| compound | symmetry | method | density [g/cm³] |
|---|---|---|---|
| NH4Fe(HCO2)Cl2 | No. 15 | r2SCAN+U+rVV10 | 2.22 |